Simulation summary

compound, space group, system, method, remark, result
SiMe3(NMe2) adsorbed on amorphous Ta2O5 with 4.7 OH per nm², -, "coverage 0.79 per nm², reacted: SiC5H16N (with H from the surface, unbound)", HSE06-D3//r²SCAN+rVV10, "not checked against measurements; one small patch, and a learned potential made the glass; the surface is metastable, as it has a lower form; other products may be lower", adsorption energy of the reacted state relative to the gas-phase molecule (negative if exothermic) -1.57 eV
"Ru(0001), with a quarter layer of O in hcp hollows (2×2)", -, "C atom (bonded to 3 H and C; C-C 1.53 Å) of intact adsorbed ZnEt2, coverage 0.57 per nm²", r²SCAN ΔSCF on r²SCAN+rVV10 geometries, "its lab check passed, but had no case like this; at best metastable, as a reacted form is lower", "binding energy of the C 1s photoemission line (zero at the Fermi level, calibrated using one measured line) 284.08 eV"
α-quartz SiO₂(0001) surface with 9.7 geminal silanols/nm², -, "gain peak (mostly the O-H stretch of hydrogen-bonded OH bonded to Si) in the infrared difference spectrum (after less before, reacting groups only, field normal to the surface, 20 cm-1 line width) of the step O-H* + HfCl4 → O-HfCl3* + HCl, 1.4 nm² surface cell", r²SCAN+rVV10, not checked against measurements; the product may have lower forms, "per-cell gain in infrared absorption intensity, given as that of one equally tall line 20 km/mol"
orthorhombic YPtGe₂, Immm, "structure optimized with r2SCAN, axes chosen so that c > b > a", HSE, -, ⟨v_F⟩ 6.95 ×10⁵ m/s